Simulation summary

Within r²SCAN with HSE06 band edges, an Al interstitial (Alᵢ) in ordered ZnSe₀.₂₅S₀.₇₅ [P-43m, #215] (chemically ordered alloy, growth conditions giving the lowest formation energy, Δμ(Al) = -0.28 eV with respect to elemental Al) (remark: a lower state may be missing; the guest may have taken a host atom's site; not checked against measurements) is found to have a formation energy in the +1 charge state with the Fermi level at the valence band maximum of 1.52 eV.
A Ba atom occupying a Ga lattice site (BaGa) in GaSb (growth conditions chosen to minimise the dopant's formation energy, chemical potentials of -2.47 eV (Ba) and -0.3 eV (Ga) referenced to the elements) was studied in r²SCAN+rVV10 with HSE06 band edges (remark: an unsure finite-size correction; not converged with the cell's size; not checked against measurements), where its formation energy in the +1 charge state with the Fermi level at the valence band maximum equals 2.84 eV, its formation energy in the 0 charge state with the Fermi level at the valence band maximum equals 3.02 eV, its formation energy in the -1 charge state with the Fermi level at the valence band maximum equals 3.40 eV and its defect formation enthalpy with the Fermi energy at midgap equals 2.96 eV.
Within r²SCAN with HSE06 band edges + a polaron self-interaction correction, a K atom occupying a Ga lattice site (KGa) in ordered Ga₀.₁₂₅Al₀.₈₇₅N [Cm, #8] (alloy with ordered site occupancies, growth conditions best suited to forming the defect, μ_K − μ_K(elemental) = -0.18 eV, μ_Ga − μ_Ga(elemental) = -0.27 eV) (remark: not converged with the cell's size; not checked against measurements) is found to have a formation energy in the -1 charge state with the Fermi level at the valence band maximum of 9.20 eV.
A Ta interstitial (Taᵢ) in orthorhombic Sb₂Se₃ [Pnma, #62] (at the chemical-potential limit giving the lowest formation energy, Δμ(Ta) = -1.85 eV (elemental reference)) was studied in r²SCAN+rVV10 with HSE06 band edges (remark: a lower state may be missing; the guest may have taken a host atom's site; not checked against measurements), where its formation energy in the +2 charge state with the Fermi level at the valence band maximum equals 0.60 eV.
A Li atom occupying an Al lattice site (LiAl) in ordered Ga₀.₇₅Al₀.₂₅P [P-43m, #215] (atomically ordered alloy, each species in equilibrium with its pure elemental phase) was studied in HSE06 (remark: not converged with the cell's size; not checked against measurements), where its formation energy in the -1 charge state with the Fermi level at the valence band maximum equals 3.47 eV.
A Ge atom occupying an In lattice site (GeIn) in ordered In₀.₂₅Al₀.₇₅As [P-43m, #215] (alloy with ordered site occupancies, growth conditions best suited to forming the defect, μ_Ge − μ_Ge(elemental) = 0 eV, μ_In − μ_In(elemental) = -0.66 eV) was studied in r²SCAN with HSE06 band edges (remark: not checked against measurements), where its formation energy in the +1 charge state with the Fermi level at the valence band maximum equals -0.78 eV, its formation energy in the -1 charge state with the Fermi level at the valence band maximum equals 3.12 eV and its defect formation enthalpy with the Fermi energy at midgap equals 0.29 eV.
A Mn interstitial (Mnᵢ) in InN (μ_Mn = -1.12 eV referenced to elemental Mn) was studied in r²SCAN with HSE06 band edges (remark: an unsure finite-size correction; a lower state may be missing; not checked against measurements), where its formation energy in the +3 charge state with the Fermi level at the valence band maximum equals 0.27 eV, its formation energy in the +2 charge state with the Fermi level at the valence band maximum equals 0.29 eV and its defect formation enthalpy with the Fermi energy at midgap equals 0.97 eV.
Within HSE06, a Mo interstitial (Moᵢ) in Al₇BN₈ [Cm, #8] (atomically ordered alloy, each species in equilibrium with its pure elemental phase) (remark: a lower state may be missing; a hybrid suits this metal reservoir poorly; not checked against measurements) is found to have a formation energy in the 0 charge state with the Fermi level at the valence band maximum of 4.28 eV, a formation energy in the -1 charge state with the Fermi level at the valence band maximum of 8.37 eV, a formation energy in the -2 charge state with the Fermi level at the valence band maximum of 12.88 eV and a formation energy in the -3 charge state with the Fermi level at the valence band maximum of 17.70 eV.
Within r²SCAN with HSE06 band edges, a P interstitial (Pᵢ) in AlAs (at the chemical-potential limit giving the lowest formation energy, Δμ(P) = -0.24 eV (elemental reference)) (remark: a lower state may be missing; the guest may have taken a host atom's site; an unsure finite-size correction; not checked against measurements) is found to have a formation energy in the +3 charge state with the Fermi level at the valence band maximum of 2.39 eV.
Pt on Zn's site in ZnInGaO4 [R3m] (in the growth that favours it most, with chemical potentials relative to the elements of 0 eV for Pt and -2.03 eV for Zn) was studied in r²SCAN with HSE06 band edges (remark: an unsure finite-size correction; not checked against measurements), where its formation energy in the +3 charge state with the Fermi level at the valence band maximum equals -1.53 eV.
A B atom occupying a Se lattice site (BSe) in ZnSe (μi = μi(pure element) for every species) was studied in HSE06 (remark: not checked against measurements), where its formation energy in the +3 charge state with the Fermi level at the valence band maximum equals 3.84 eV.
A Br atom occupying a N lattice site (BrN) in Si₂CN₄ [Aea2, #41] (site 8b (1 × C at mean 1.21 Å), chemical potentials Δμ(Br) = -1.08 eV and Δμ(N) = 0 eV referenced to the elements) was studied in r²SCAN with HSE06 band edges (remark: the host itself is unstable; the chemical potentials are unsure; not converged with the cell's size; not checked against measurements), where its formation energy in the +2 charge state with the Fermi level at the valence band maximum equals 2.09 eV, its formation energy in the +1 charge state with the Fermi level at the valence band maximum equals 2.69 eV, its formation energy in the 0 charge state with the Fermi level at the valence band maximum equals 3.22 eV and its defect formation enthalpy with the Fermi energy at midgap equals 3.22 eV.
A Li atom occupying a Zr lattice site (LiZr) in ordered Hf₀.₅Zr₀.₅O₂ [P-1, #2] (alloy with ordered site occupancies, growth conditions best suited to forming the defect, μ_Li − μ_Li(elemental) = -2.77 eV, μ_Zr − μ_Zr(elemental) = -9.04 eV) was studied in r²SCAN with HSE06 band edges (remark: an unsure finite-size correction; not checked against measurements), where its formation energy in the -3 charge state with the Fermi level at the valence band maximum equals 9.14 eV and its defect formation enthalpy with the Fermi energy at midgap equals 1.08 eV.
A Pt atom occupying a Mg lattice site (PtMg) in ordered Mg₀.₅Zn₀.₅O [Pmc2₁, #26] (atomically ordered alloy, each species in equilibrium with its pure elemental phase) was studied in HSE06 (remark: a hybrid suits this metal reservoir poorly; not checked against measurements), where its formation energy in the -2 charge state with the Fermi level at the valence band maximum equals 14.17 eV.
Within r²SCAN+rVV10 with HSE06 band edges, a Rh atom occupying a Zn lattice site (RhZn) in ZnTe (growth conditions chosen to minimise the dopant's formation energy, chemical potentials of -0.35 eV (Rh) and -0.52 eV (Zn) referenced to the elements) (remark: not checked against measurements) is found to have a formation energy in the +2 charge state with the Fermi level at the valence band maximum of 1.46 eV, a formation energy in the +1 charge state with the Fermi level at the valence band maximum of 1.45 eV, a formation energy in the 0 charge state with the Fermi level at the valence band maximum of 1.81 eV, a formation energy in the -1 charge state with the Fermi level at the valence band maximum of 3.05 eV, a formation energy in the -2 charge state with the Fermi level at the valence band maximum of 5.29 eV and a defect formation enthalpy with the Fermi energy at midgap of 1.81 eV.
Within r²SCAN with HSE06 band edges + a hydrogenic model with r²SCAN's band mass, a Sn atom occupying an Al lattice site (SnAl) in ordered Ga₀.₂₅Al₀.₇₅P [P-43m, #215] (alloy with ordered site occupancies, growth conditions best suited to forming the defect, μ_Sn − μ_Sn(elemental) = 0 eV, μ_Al − μ_Al(elemental) = -1.39 eV) (remark: not checked against measurements) is found to have a formation energy in the 0 charge state with the Fermi level at the valence band maximum of 1.06 eV.
C on Bi's site in rhombohedral Bi2Se3 [R-3m] (in the growth that favours it most, with chemical potentials relative to the elements of 0 eV for C and -1.09 eV for Bi) was studied in r²SCAN+rVV10 with HSE06 band edges + a hydrogenic model with r²SCAN's band mass (remark: not checked against measurements), where its formation energy in the 0 charge state with the Fermi level at the valence band maximum equals 3.56 eV.
Within r²SCAN with HSE06 band edges, cobalt at the dysprosium position in C-type Dy2O3 (substitutional 8a site bonded to 6 O, mean bond length at the site 2.28 Å, chemical-potential limit that minimises the formation energy, μ_Co − μ_Co(elemental) = -1.86 eV, μ_Dy − μ_Dy(elemental) = -7.83 eV) (remark: the guest's 4f shell is frozen; not checked against measurements) is found to have a formation energy in the +2 charge state with the Fermi level at the valence band maximum of -0.20 eV, a formation energy in the +1 charge state with the Fermi level at the valence band maximum of 0.53 eV, a formation energy in the 0 charge state with the Fermi level at the valence band maximum of 2.01 eV, a formation energy in the -1 charge state with the Fermi level at the valence band maximum of 4.43 eV, a formation energy in the -2 charge state with the Fermi level at the valence band maximum of 9.39 eV and a formation energy in the -3 charge state with the Fermi level at the valence band maximum of 14.93 eV.
Within r²SCAN with HSE06 band edges, a Mn atom occupying a Si lattice site (MnSi) in HfSiO₄ [I4₁/amd, #141] (growth conditions chosen to minimise the dopant's formation energy, chemical potentials of -4 eV (Mn) and -7.1 eV (Si) referenced to the elements) (remark: not checked against measurements) is found to have a formation energy in the +2 charge state with the Fermi level at the valence band maximum of -1.28 eV, a formation energy in the +1 charge state with the Fermi level at the valence band maximum of -0.64 eV, a formation energy in the 0 charge state with the Fermi level at the valence band maximum of 1.57 eV, a formation energy in the -1 charge state with the Fermi level at the valence band maximum of 4.97 eV, a formation energy in the -2 charge state with the Fermi level at the valence band maximum of 9.74 eV and a defect formation enthalpy with the Fermi energy at midgap of 1.35 eV.
A Re atom occupying an Al lattice site (ReAl) in ordered Ga₀.₈₇₅Al₀.₁₂₅As [F-43m, #216] (alloy with ordered site occupancies, growth conditions best suited to forming the defect, μ_Re − μ_Re(elemental) = 0 eV, μ_Al − μ_Al(elemental) = -1.09 eV) was studied in r²SCAN with HSE06 band edges (remark: not checked against measurements), where its formation energy in the +2 charge state with the Fermi level at the valence band maximum equals 2.04 eV, its formation energy in the +1 charge state with the Fermi level at the valence band maximum equals 2.04 eV, its formation energy in the 0 charge state with the Fermi level at the valence band maximum equals 2.36 eV, its formation energy in the -1 charge state with the Fermi level at the valence band maximum equals 3.87 eV, its formation energy in the -2 charge state with the Fermi level at the valence band maximum equals 5.75 eV and its defect formation enthalpy with the Fermi energy at midgap equals 2.36 eV.
A Mn atom occupying an Al lattice site (MnAl) in ordered In₀.₅Al₀.₅P [P-4m2, #115] (growth conditions chosen to minimise the dopant's formation energy, chemical potentials of -0.71 eV (Mn) and -0.98 eV (Al) referenced to the elements) was studied in r²SCAN with HSE06 band edges (remark: not checked against measurements), where its formation energy in the 0 charge state with the Fermi level at the valence band maximum equals 1.05 eV, its formation energy in the -1 charge state with the Fermi level at the valence band maximum equals 1.69 eV and its defect formation enthalpy with the Fermi energy at midgap equals 0.55 eV.
A K atom occupying a Ge lattice site (KGe) in rutile GeO₂ [P4₂/mnm, #136] (growth conditions chosen to minimise the dopant's formation energy, chemical potentials of -3.05 eV (K) and -3.25 eV (Ge) referenced to the elements) was studied in r²SCAN with HSE06 band edges + a polaron self-interaction correction (remark: not converged with the cell's size; not checked against measurements), where its formation energy in the -2 charge state with the Fermi level at the valence band maximum equals 13.33 eV and its defect formation enthalpy with the Fermi energy at midgap equals 9.58 eV.
Within r²SCAN with HSE06 band edges, an Au interstitial (Auᵢ) in C-type La₂O₃ (at the chemical-potential limit giving the lowest formation energy, Δμ(Au) = 0 eV (elemental reference)) (remark: a lower state may be missing; the guest may have taken a host atom's site; not checked against measurements) is found to have a formation energy in the -1 charge state with the Fermi level at the valence band maximum of 6.38 eV.
Within r²SCAN+rVV10 with HSE06 band edges, La on Sb's site in BiSbTe3 [P2/m] (an ordered alloy, in the growth that favours it most, with chemical potentials relative to the elements of -4.46 eV for La and 0 eV for Sb) (remark: an unsure finite-size correction; not checked against measurements) is found to have a formation energy in the 0 charge state with the Fermi level at the valence band maximum of 0.71 eV and a defect formation enthalpy with the Fermi energy at midgap of 0.71 eV.
An In atom occupying an Al lattice site (InAl) in ordered AlSb₀.₁₂₅As₀.₈₇₅ [F-43m, #216] (ordered-alloy host, Wyckoff position 16e, coordinated by 4 As atoms (mean bond length 2.48 Å), growth limit most favourable to the defect, Δμ(In) = 0 eV, Δμ(Al) = -0.04 eV vs. the elemental phases) was studied in r²SCAN with HSE06 band edges (remark: not checked against measurements), where its formation energy in the 0 charge state with the Fermi level at the valence band maximum equals 0.39 eV and its defect formation enthalpy with the Fermi energy at midgap equals 0.39 eV.
A Pb atom occupying a Si lattice site (PbSi) in sinoite (Si₂ON₂) (growth conditions chosen to minimise the dopant's formation energy, chemical potentials of 0 eV (Pb) and -1.69 eV (Si) referenced to the elements) was studied in r²SCAN with HSE06 band edges (remark: not converged with the cell's size; not checked against measurements), where its formation energy in the -1 charge state with the Fermi level at the valence band maximum equals 9.43 eV.
Within r²SCAN with HSE06 band edges + a hydrogenic model with r²SCAN's band mass, a Br atom occupying a Se lattice site (BrSe) in ordered Mg₀.₂₅Zn₀.₇₅Se [P-43m, #215] (alloy with ordered site occupancies, growth conditions best suited to forming the defect, μ_Br − μ_Br(elemental) = -1.95 eV, μ_Se − μ_Se(elemental) = -1.7 eV) (remark: not checked against measurements) is found to have a formation energy in the 0 charge state with the Fermi level at the valence band maximum of 1.63 eV.